Simulation summary

Calculations on Mg7YZn5 [No. 8] with DFT (PBEsol) yield a DOS near EF (about ±0.4 eV) of 0.332 states/eV per atom. With hybrid DFT (HSE06), we obtain for O substituting for B in YRh2NiB [P2/m] (1 in 6) a DOS near EF (about ±0.4 eV) of 0.200 states/eV per atom. With DFT (r2SCAN), we obtain for a neutral V_Hf center in Hf2NbAl [No. 123] (32-atom cell) a DOS near EF (about ±0.4 eV) of 0.946 states/eV per atom. With MS-PBEl, we obtain for Sn substituting for Al in HfRuCoAl [F-43m] (1 in 8) a DOS near EF (about ±0.4 eV) of 0.399 states/eV per atom. Calculations on a neutral V_Mg center in MgY3Ag4 [No. 123] (32-atom cell) with HSE12 yield a DOS near EF (about ±0.4 eV) of 0.564 states/eV per atom. With vdW-DF, we obtain for BaPt4Si4 [I4/m] a DOS near EF (about ±0.4 eV) of 0.284 states/eV per atom. With DFT (r2SCAN), we obtain for a neutral Ta_Pt center (site 1 of 2) in TaMoCo4Pt2 [No. 38] (32-atom cell) a DOS near EF (about ±0.4 eV) of 0.628 states/eV per atom, a degree of spin polarisation around EF of 3.72 %, a M_tot per cell of 14.92 μ_B and a largest atomic spin magnetic moment of 1.261 μ_B. With DFT (r2SCAN), we obtain for an As_Ge center in Mn2Ge [No. 194] (8.33% As) a DOS near EF (about ±0.4 eV) of 0.543 states/eV per atom, a degree of spin polarisation around EF of -19.89 %, a M_tot per cell of 77.41 μ_B and a largest atomic spin magnetic moment of 3.494 μ_B.